Simulation summary

According to r2SCAN meta-GGA, Ba2Ag6Ga3 (P-62m) has a position of the reflectivity dip of 410 nm and a reflectance at the dip of 54 %. According to r2SCAN+rVV10, PdSn4P2 (P2/m) has a position of the reflectivity dip of 460 nm and a reflectance at the dip of 43 %.